Calculated properties

DFT (LDA) gives MgSnPAs (space group I2$_{1}$2$_{1}$2$_{1}$) a harmonic average of the effective mass of holes over crystal directions of 0.188 m₀.
DFT-HSE06 gives TiIr2 (space group Cmmm) an atomic volume of 14.3 Å³/atom.